tetragonal Nb<sub>4</sub>C<sub>3</sub>N in I4/mmm by r2SCAN => formation energy -0.77 eV/atom
tetragonal V<sub>2</sub>H in P4<sub>2</sub>/mnm by r2SCAN => shear modulus 63 GPa, Young's modulus 172 GPa
rhombohedral Cu<sub>3</sub>ZnGa<sub>2</sub> in R3m by r2SCAN => volume 14.0 Å³/atom
hexagonal Nd<sub>2</sub>Cu<sub>3</sub>Zn<sub>3</sub>Ge<sub>3</sub> in P-62m by r2SCAN (remark: 4f moments left out) => magnetic moment 0.00 μB/atom